crystal	space group	method	E_mix (ref. ScPS₄ and ScAsS₄, both P-1) [meV/atom]
Sc2AsPS8	P1	HSE06+D3	1.986